Compound & Symmetry & Theory & Mean electron effective mass [electron masses] \\
\hline
Ca1 I6 Mn2 & P$\bar{3}$1m & r2SCAN+U+rVV10 & 1.70 \\
Ag1 La1 Se4 Sn2 & P2/m & r2SCAN+rVV10 & 0.37 \\
C$_{12}$H$_{28}$N$_4$O$_2$P$_2$ & P$\bar{1}$ & r2SCAN+rVV10 & 13.00 \\
F6 Ni1 Tl1 & P$\bar{1}$ & r2SCAN+U & 5.70 \\
CsPd2F5 & Imma & r2SCAN & 4.80 \\
Eu1 I4 Mn1 & P2/m & r2SCAN+U+rVV10 & 0.83 \\
K4(H3PO4)(HSO4)2(SO4) & P1 & r2SCAN & 0.56 \\
Cs6Dy21S34Cl & C2/m & r2SCAN+rVV10 & 0.63 \\
Br3 O1 U1 & C2/m & r2SCAN+rVV10 & 9.10 \\
La1 Mn3 O12 Sc4 & Im$\bar{3}$ & r2SCAN+U & 3.90 \\
Ca1 Nb3 O8 & Cm & HSE06 & 1.30 \\
Cs1 Po4 Rb2 Ta1 & I$\bar{4}$2m & r2SCAN+rVV10 & 0.88 \\
Cl8 Cs1 In2 Rb1 & I$\bar{4}$ & r2SCAN+rVV10 & 0.66 \\
AgV2O6H & C2/c & r2SCAN & 4.70 \\
C$_{11}$H$_9$BrO$_4$ & P2$_1$ & r2SCAN+rVV10 & 6.50 \\
Ag1 Li1 Se3 Th1 & Cmcm & r2SCAN+rVV10 & 1.20 \\
Rb3 S3 Zr1 & C2/m & r2SCAN+rVV10 & 0.74 \\
Ac2 Bi1 Na3 S6 & C2/m & r2SCAN+rVV10 & 0.82 \\
Ni1 O6 Se1 Zn2 & C2/c & r2SCAN+U & 0.33 \\
Be1 F6 Na4 & Cc & r2SCAN & 0.64 \\
Bi1 F8 Ta1 & P2$_1$/m & r2SCAN+rVV10 & 9.00 \\
C$_{32}$H$_{30}$N$_6$O$_6$V$_2$ & P$\bar{1}$ & r2SCAN+rVV10 & 5.60 \\
Sr2Ca2Sb2O & I4/mmm & r2SCAN+rVV10 & 0.23 \\
C$_{11}$H$_{10}$Cl$_2$N$_4$OZn & Fdd2 & r2SCAN+rVV10 & 12.00 \\
Ga2 S6 Sr3 & C2/c & r2SCAN & 0.85 \\
F4 Mo1 Na1 & P2$_1$/c & r2SCAN+U & 2.00 \\
Ca2 O1 P2 Ra2 & I4/mmm & r2SCAN+rVV10 & 0.32 \\
Cl8 Rb1 Sn2 Ti1 & P$\bar{1}$ & r2SCAN+U+rVV10 & 21.00 \\